[TASK] hexagonal HfBC (space group P6₃/mmc, no. 194): density of states within about 0.2 eV of the Fermi energy = 0.347 states/eV per atom
[DFT-PBEsol] monoclinic Mg₅Gd (space group P2/m, no. 10): density of states within about 0.4 eV of the Fermi energy = 1.091 states/eV per atom, spin polarisation in the vicinity of the Fermi level = -41.38 %, highest Gamma-point phonon wavenumber of the calculated cell = 238.9 cm⁻¹, largest local magnetic moment (spin contribution) = 7.241 μB
[mBEEF] Co3Ge (space group Pm-3m): atomic volume = 11.8 A^3/atom
[evGW@r2SCAN] GaAl2Sb3 (space group I-4m2), at 0.5 GPa (remark: doubtful: the pseudopotential, basis or grid may have caused an error): calculated direct gap E_g,dir = 1.557 eV
[DFT (r2SCAN)] monoclinic Rb₂SrCd₂S₄ (space group C2/m, no. 12): min. Rb–1NN distance = 3.469 angstrom, longest center-to-vertex distance in the Rb coordination polyhedron = 4.267 angstrom
[DFT-PBEsol] Ta4CuAg2 (space group Cmmm): Θ_D (elastic) = 305.9 K
[MACE-MPA-0 (machine-learned potential)] orthorhombic TiNbW₂N₄ (space group Pmm2, no. 25): lowest zone-center optical phonon frequency (negative if imaginary) = 93.76 cm⁻¹
[PET-OMAD-S (machine-learned potential)] orthorhombic Mo₃B₄ (space group Immm, no. 71) (remark: without LO-TO splitting): maximum zone-center phonon frequency (no LO-TO splitting) = 771 cm⁻¹